With LDA, we obtain for SiC3O8 in C2 a mean electron mass of 1.42 electron masses.

Calculations on SiSn in Pmm2 with HSE06 yield a calculated smallest direct gap of 0.959 eV.

Calculations on Be3Mg3S5Te in P3m1 with MACE-MPA-0 (machine-learned potential) yield an elastic constant C44 of 17.70 GPa, a Poisson's ratio (Hill average) of 0.327, a longitudinal speed of sound in a polycrystal of 6.033 km/s, a transverse speed of sound in a polycrystal of 3.062 km/s and an elastic Debye temperature of 375.4 K.

Calculations on magnesium orthosilicate (Mg2SiO4) in P-3m1 (+3% biaxial strain in (0001), no Poisson relaxation) with r2SCAN yield an energy relative to the unstrained cell of 14.50 meV/atom and a mean in-plane stress, positive in tension of 6.919 GPa.

Calculations on BaZn2PtAu in I4mm with HSE06 (remark: without LO-TO splitting) yield a top optical phonon of 171 cm⁻¹.

Calculations on La4Te2Se2H3F in Cm with r2SCAN (remark: doubtful) yield a hole mass (harmonic mean over directions) of 1.086 m_e.

Calculations on CsKPbF6 in P3m1 with PBEsol yield a volume of 18.3 Å³ per atom.

Calculations on Cs4AuBr3 in Cmmm with optB86b-vdW (remark: doubtful: it includes the strain energy of another functional's geometry) yield an energy of formation of -1.61 eV per atom.

With optB88-vdW, we obtain for CuAuCdSiTe4 in I-4 a highest zone-centre vibration of the computed cell of 316.3 cm⁻¹ and an energy of mixing from Cu2CdSiTe4 and Au2CdSiTe4 in the I-42m structure of 0.192 meV/atom.

With r2SCAN, we obtain for TlGaCl5F in P1 (remark: doubtful) a hole mass (harmonic mean over directions) of 2.234 m_e.

With r2SCAN, we obtain for TiRh4 in I4/mmm a volume of 14.1 Å³ per atom.

Calculations on AgGa2S3I in Cm with HSE06 yield a calculated band gap of 2.10 eV.

Calculations on NbPt2SSe5 in P3m1 with rVV10 yield a density of states within about 0.2 eV of the Fermi level of 0.330 states/eV per atom, a shear modulus (Hill average) of 26.58 GPa, a Young's modulus (Hill average) of 66.80 GPa, an elastic constant C11 of 137.8 GPa, an elastic constant C12 of 41.65 GPa and an elastic constant C13 of 26.77 GPa.

With GFN1-xTB (tight binding), we obtain for Ag3CuCl4 in I-42m (under biaxial strain of +3.6% in the (100) plane) an energy relative to the unstrained cell of 4.547 meV/atom and a mean in-plane stress, positive in tension of 0.833 GPa.

With r2SCAN, we obtain for Y2AgAuTe in P-6m2 (P = 6 GPa) a calculated band gap of 0.00 eV.

Calculations on Cd2MnI6 in P-31m with r2SCAN+rVV10 yield a density of 5.470 g/cm³, a mean distance to the nearest neighbour of 2.931 Å, a lattice constant a of 7.285 Å, a lattice constant c of 6.877 Å and a mean distance from the Cd site to its 6 nearest neighbours of 2.989 Å.